DFT results

At the r²SCAN level, Li2SrCr2Se5 (space group P21/m) shows a density of 4.75 g/cm³, a signed distance to the hull of all other phases (positive above) of 63 meV/atom and a cohesive energy (E_coh) of 3.76 eV/atom.
At the r²SCAN level, Y2Si5 (space group Cmcm) (no spin) shows an E_f of -0.34 eV/atom.
At the r2SCANh level, Li2MnGaN4 (space group I-4) shows an E_f of -0.15 eV/atom.
At the r²SCAN level, Ti2RuO (space group Cmcm) shows a maximum local magnetic moment of 0.28 Bohr magnetons, a spontaneous magnetization of 0.00 T, a spin polarization ratio at the Fermi energy (absolute value) of 0.00 % and an energy of the lowest non-ferromagnetic order relative to the ferromagnetic state of -6 meV per magnetic atom.